DFT results

Q: What does RPBE give for GaInN$_2$ (P3m1)?
A: The mean atomic volume is 14.3 Å³/atom.

Task: estimate the r²SCAN result for MoSe$_8$Ti$_2$W (P-6m2) (2/2 superlattice).
Answer: calculated band gap E$_g$ 0.00 eV